Calculated properties

Calculations on the elementary step SiCl3CH3* → SiCl2CH3* + Cl* at the Si/Ti-terminated (0001) surface of Ti5Si3 with rev-vdW-DF2 (remark: not checked against measurements; the program warned about an electronic state) yield a ΔE_rxn (species adsorbed separately) of -3.42 eV.
Calculations on the gas-phase ligand exchange Sn(CH3)Cl + Al(CH3)3 → Sn(CH3)2 + Al(CH3)2Cl with ωB97X-D3(BJ) yield a reacting Sn-Cl bond length in reactant 1 of 2.37 Å, a Mayer bond order (MBO) of the reactive Sn–Cl bond in the first reactant of 0.95, a Sn partial charge in the first reactant (Hirshfeld scheme) of 0.42 e, a length of the aluminum–carbon bond that reacts in the second reactant of 1.96 Å, a MBO of the reacting Al–C bond in reactant 2 of 1.05 and a q_Hirshfeld(Al) in reactant 2 of 0.59 e.
With PBEsol on HSE06 geometries, we obtain for silicon-site magnesium paired with silicon-site hafnium in α-quartz silicon dioxide (P3221) (charge -1, spin 1/2, about C1 symmetry, nucleus: O with 1 Hf at 2.01 Å and 1 Mg at 2.03 Å, with the most spin) (remark: HSE06, which gave the structure, may spread the hole too far) a ¹⁷O hyperfine coupling (Axx + Ayy + Azz)/3 of -27.2 MHz, an anisotropic ¹⁷O hyperfine coupling constant b (A∥ = a + 2b) of -94.0 MHz, an e²qQ/h for ¹⁷O of -11.4 MHz and a spin density integrated over the atom's Voronoi cell of 0.653 electrons.
Calculations on the reaction AlH(Cp)* → AlH* + (Cp)* on Al/Cu-terminated θ-CuAl2(101) with harmonic transition-state theory on r²SCAN+rVV10//rev-vdW-DF2 (remark: the same calculation in rev-vdW-DF2 missed its lab check on barriers; DFT didn't follow the whole path) yield a log10 of the forward rate constant in s⁻¹ at 200 °C of 6.1, a log10 of the forward rate constant in s⁻¹ at 300 °C of 7.1, a log10 of the forward rate constant in s⁻¹ at 400 °C of 7.8 and a base-10 logarithm of the per-site reverse rate constant in s⁻¹ at 300 °C and unit coverages of 7.9.
With optB88-vdW//rev-vdW-DF2, we obtain for the reaction Cu(CH3CH(CH2)CH3)* + H* → Cu* + CH3CH(CH3)CH3* on Al/Cu-terminated η2-CuAl(001) (axes b < c < a) (remark: this method puts whole depositions too far uphill) a ΔE_rxn (species adsorbed separately) of 0.04 eV.
With harmonic transition-state theory on r²SCAN+rVV10//rev-vdW-DF2, we obtain for the reaction NiCp(NO)* → Ni(NO)* + (Cp)* on Ni-terminated δ-Ni2Si(100) (axes b < a < c) precovered with 2.9 N(CH3)2 per nm² (surface cell area 1.05 nm²) (remark: the same calculation in rev-vdW-DF2 missed its lab check on clean surfaces' barriers; the barrier may be too high, as the path starts above the reactants' lowest state; the layer rearranges into a higher form than its reference, and a lower one may exist; a lower path, on which other bonds change too, may exist; may be too fast, as any rise to the separated fragments isn't counted) a log10 of the reactive sticking coefficient at 300 °C, neglecting site blocking by the layer of 0.0.
With r²SCAN, we obtain for an O atom (bonded to 3 In and 1 Zn; 3.67 Å from the defect) at an O vacancy with one H 3.3 Å away (charge -1; as H on metal; the missing O was bonded to 3 In and 1 Zn; the metals nearest to the vacant site are In at 1.7 Å, In at 2.1 Å, In at 2.5 Å, In at 2.7 Å and Zn at 3.7 Å) in a-In–Ga–Zn–O with cation ratio In:Ga:Zn = 3:1:2 (remark: such values missed their lab check; a learned potential made the glass; it may ionize in a larger cell; metals trap two of the electrons, and in HSE06 such forms are almost never as stable as charge +1) a ¹⁷O quadrupole coupling constant (C_Q) of -2.71 MHz and an electric field gradient asymmetry parameter of 0.76.
With LAK on r²SCAN geometries, we obtain for a Ga atom (bonded to 4 O; 3.72 Å from the defect) at an O vacancy holding one H (charge +1; as H on metal; the missing O was bonded to 1 In, 1 Ga and 1 Zn; nearest metals Ga at 1.9 Å, In at 2.2 Å, Zn at 2.2 Å, Ga at 3.4 Å and Ga at 3.6 Å) in a-In–Ga–Zn–O with cation ratio In:Ga:Zn = 1:4:1 (remark: such values missed their lab check; a learned potential made the glass) a quadrupole interaction constant C_Q of the ⁷¹Ga nucleus of 12.2 MHz.
Calculations on magnesium-site iron in ordered Mg0.75Cd0.25Te (P-43m) (ordered phase of the alloy) with HSE06 (remark: this method missed its lab check) yield a highest stable defect charge state of 1 e and a lowest stable net charge of -1 e.
Calculations on gaseous InMeF(dmp) (name: (3-dimethylaminopropyl)fluoro(methyl)indium) with binary-encounter-Bethe (BEB) theory on G0W0 levels//ωB97X-D3(BJ) (remark: not checked against measurements) yield a total electron impact ionisation cross-section at 70 eV of 25.3 Å², a total electron impact ionisation cross-section at 100 eV of 25.0 Å², a total electron impact ionisation cross-section at 200 eV of 20.4 Å², a total electron impact ionisation cross-section at 500 eV of 12.3 Å² and a total electron impact ionisation cross-section at 1000 eV of 7.56 Å².
Calculations on platinum in an interstitial position in α-calcium difluoride (ground-state configuration along the migration path) with GGA-PBEsol (remark: a rival form or path lies close; not checked against measurements) yield a lowest principal elastic dipole moment at charge 0 (positive sign: defect expands the lattice) of 10.4 eV, a P2 (q = 0), elastic dipole tensor eigenvalue with P1 ≤ P2 ≤ P3 (positive for expansion) of 16.2 eV and a largest eigenvalue of the defect force-dipole tensor at charge 0 (positive when the defect expands the lattice) of 24.2 eV.
With r²SCAN+rVV10, we obtain for the band of the wag of CH2 bonded to C and N (mixed with the umbrella of CH3 bonded to C; 2 modes per cell) at the reacting site before the step N-Hf(NH2)(NEtMe)2* + NH3 → N-Hf(NH2)2(NEtMe)* + HNEtMe (earlier: Hf(NEtMe)4 binds at N-H and loses NEtMe as HNEtMe, then NH3 replaces the grafted group's NEtMe with NH2, releasing HNEtMe) on β-Si3N4(0001) functionalized with NH2 at 6.0/nm² and NH at 6.0/nm² (cell area 1.5 nm²) a band composition (share of the assigned motion) of 59 %.
With HSE06, we obtain for hydrogen in an interstitial position in Cu2O (dicopper oxide) (Pn-3m) (spin-polarized, total moment 0 μB at charge state +1 and 1 μB at charge state 0, not the lowest-energy structure but a metastable one at charge state +1) (remark: such values missed their lab check) a FWHM at 0 K of the luminescence from electron capture by a centre of charge +1 of 0.15 eV and an emission FWHM at 0 K for hole capture in charge state 0 of 0.15 eV.
Calculations on gaseous TeMe(NEt2) (name: (diethylamido)(methyl)tellurium) with binary-encounter-Bethe (BEB) theory on Hartree-Fock orbitals with an ωB97M-V threshold (remark: not checked against measurements) yield a total electron impact ionisation cross-section at 50 eV of 20.2 Å², a total electron impact ionisation cross-section at 70 eV of 21.0 Å², a total electron impact ionisation cross-section at 100 eV of 20.1 Å², a total electron impact ionisation cross-section at 200 eV of 15.6 Å², a total electron impact ionisation cross-section at 500 eV of 8.98 Å² and a total electron impact ionisation cross-section at 1000 eV of 5.40 Å².
With transition-state theory on r²SCAN+rVV10, we obtain for the reaction As-Se + H2 → As-H + H-Se of one molecule with one As-Se bond in amorphous As2Se3 (at one 2.46 Å bond picked as typical, with the attacked As bonded to 3 Se, and the leaving Se to 1 Se and 1 As at an angle of 108° to the bond) (remark: not checked against measurements; a learned potential made the glass; other bonds change too; no tunnelling or back reaction) a common logarithm of the preexponential factor A in s⁻¹ (T = 25 °C, zero-point contribution included) of 13.1, an intrinsic rate constant at 400 °C with the molecule in place at the bond (log10 of the value in s⁻¹) of 2.9, a log10 of the reaction rate per bond in s⁻¹ at 400 °C, in equilibrium with the gas at 1 bar of -7.2, a common logarithm of the preexponential factor A in s⁻¹ (T = 400 °C, zero-point contribution included) of 12.7, an intrinsic rate constant at 900 °C with the molecule in place at the bond (log10 of the value in s⁻¹) of 6.9 and a log10 of the reaction rate per bond in s⁻¹ at 900 °C, in equilibrium with the gas at 1 bar of -1.1.
With r²SCAN on HSE06 geometries, we obtain for an oxygen vacancy defect paired with zirconium-site niobium in monoclinic zirconium oxide (charge -2, spin 1/2, on the O site with 4 Zr at a mean 2.21 Å, about C1 symmetry, nucleus: O with 2 Zr at 2.02 to 2.04 Å and 1 Nb at 2.07 Å, 2.07 Å from the atom with the most spin) (remark: in a test radical the isotropic part was over 25% off the all-electron value) a ¹⁷O hyperfine coupling (Axx + Ayy + Azz)/3 of -6.79 MHz and an anisotropic ¹⁷O hyperfine coupling constant b (A∥ = a + 2b) of -4.97 MHz.